First-principles data

We ran r2SCAN ΔSCF on Ti on La's site in hexagonal La2O3 (P-3m1) (charge +1, atom: O with 5 La at 2.43 to 2.81 Å, 3.5 Å from the defect) (remark: such values missed their lab check) and found that its O 1s core-level shift relative to the same site in the perfect crystal is -0.17 eV, its O 1s XPS chemical shift vs. the mean of all oxygen sites in the defect-free crystal is -0.43 eV, its initial-state term of ΔEB(O 1s) (defective minus perfect crystal, same site) is -0.20 eV and its screening contribution to the O 1s binding-energy shift with respect to the corresponding site in the pristine crystal is 0.03 eV.

When Co_3/α-cristobalite SiO2(101), F coverage 4.9 per nm² (most stable configuration found, no reaction with the surface) is calculated with r2SCAN+rVV10 (remark: this method missed its lab check; rests on an intact structure that is metastable against reacting with the surface; the flat form isn't level; the reference is hcp Co, though this method puts fcc lower), the E_f/atom, referenced to the bulk metal is 3.07 eV.

When MoOF(ads) → MoF(ads) + O(ads) on Mo(110) at a C precoverage of 8.9 nm⁻² (supercell area of 1.12 nm²) is calculated with rev-vdW-DF2 (remark: this method missed its lab check on clean surfaces' barriers; the surface itself rearranges; the layer rearranges into a higher form than its reference, and a lower one may exist; the layer has a lower arrangement that the search missed; may include a further rebuilding of the surface), the reverse barrier referenced to the products adsorbed separately is 1.11 eV.

We ran DFT-r2SCAN on the Σ9 (771)/(-5-57)[1-10] asymmetric tilt grain boundary in diamond-cubic Si (remark: not checked against measurements; a lower structure may exist; may depend on the cell's size) and found that its ideal fracture energy referenced to plain, relaxed crystal surfaces is 2.74 J m⁻².

We ran HSE06 ΔSCF on r2SCAN+rVV10 geometries on a C atom (in C3H9Si; bonded to 3 H and Si; one of 3 alike) of the adsorbed product of the step SiMe3(NMe2) → SiMe3* + NMe2* on pristine monoclinic HfO2(-111) (adsorbate coverage of 0.76 per nm²) (remark: not checked against measurements; the product may have lower forms) and found that its C 1s core-level shift (CLS) from the C site with 3 H and one Si as nearest neighbors in an isolated DMATMS molecule is -0.21 eV.

When C replacing N complexed with P replacing Si (C_N–P_Si) in β-silicon nitride (charge -1, spin 1/2, on the N site with 3 Si at a mean 1.74 Å, about Cs symmetry, nucleus: Si with 4 N at 1.74 to 1.77 Å, 3.02 Å from the atom with the most spin) is calculated with r2SCAN on HSE06 geometries (remark: this charge is never the stable one), the local spin population from Voronoi analysis is 0.009 electrons.

When the reaction H2O(g) → OH* + H* (dissociative adsorption; OH goes to the Al atom and H to the N atom) at two top atoms that surface each other across a trough (bare Al and bare N) on clean AlN(10-10) (1.23 nm² cell) is calculated with r2SCAN+rVV10, the zero-point energy correction to the reaction energy from the separated reactants to the product is 0.08 eV.

We ran transition-state theory on r2SCAN+rVV10 (no better than guessing on published processes) on the initial uptake of bis(cyclopentadienyl)dihydridomolybdenum after the inhibitor aniline (100 Pa; a layer with a one-molecule gap in each cell wherever it stays) on bare TiN(100) against amorphous SiO2 terminated by 4.1 OH per nm² (precursor pressure of 10 Pa) (remark: this method missed its lab check on sticking probabilities; first steps on ideal surfaces, not a film's selectivity; one patch of a glass that a learned potential made; the limits are for a further step that takes 1 s or no time; the slab has a lower form; this approach missed its lab check on selectivity; uptake on SiO2 may be too high; uptake on TiN(100) is rough) and found that its lower bound on log10 of the TiN(100):SiO2 uptake-rate ratio at 150 °C is -42.7, its lower bound on log10 of the TiN(100):SiO2 uptake-rate ratio at 250 °C is -30.8, its log10(r_TiN(100)/r_SiO2) upper bound (150 °C) is -35.2 and its log10(r_TiN(100)/r_SiO2) upper bound (250 °C) is -28.6.

We ran vdW-DF2 on SiH3(ads) on bare cubic-phase TaN(100), distorted (molecular adsorption, coverage 0.65 nm⁻²) (remark: the same calculation in r2SCAN+rVV10 missed its lab check; the thin slab distorts; the surface is metastable, as it has a lower form; at best metastable, as a reacted form is lower in r2SCAN+rVV10) and found that its ΔE_ads (negative means binding) is -2.45 eV.

When gaseous Hf(NEtMe)4 (name: tetrakis(ethylmethylamido)hafnium (TEMAH)) is calculated with binary-encounter-Bethe (BEB) theory on Hartree-Fock orbitals with an ωB97M-V threshold (remark: not checked against measurements; Hartree-Fock's electronic state may differ from DFT's), the Maxwell-averaged electron ionisation rate coefficient ⟨σv⟩ at Te = 2 eV is 1.8e-15 m³/s, the Maxwell-averaged electron ionisation rate coefficient ⟨σv⟩ at Te = 3 eV is 1.1e-14 m³/s, the Maxwell-averaged electron ionisation rate coefficient ⟨σv⟩ at Te = 5 eV is 6.2e-14 m³/s and the Maxwell-averaged electron ionisation rate coefficient ⟨σv⟩ at Te = 10 eV is 3.1e-13 m³/s.

We ran DFT-r2SCAN on a Zn atom (bonded to 4 O; 3.93 Å from the defect) at interstitial H (charge -1; as H on metal; nearest metals Zn at 1.6 Å, Zn at 1.9 Å, In at 2.9 Å, Zn at 3.0 Å and Zn at 3.0 Å) in amorphous In-Zn oxide (In:Zn = 1:3) (remark: such values missed their lab check; a learned potential made the glass; usually not the lowest form at this charge; the sign means little, as η is near 1) and found that its ⁶⁷Zn quadrupolar coupling constant C_Q is 21.7 MHz and its ηQ is 0.95.

When gaseous WS3 (name: tungsten trisulfide) is calculated with PBE0-D3(BJ)//ωB97X-D3(BJ) (remark: not checked against measurements; lacks the spin-orbit correction), the vertical electron detachment energy of the anion is 4.19 eV.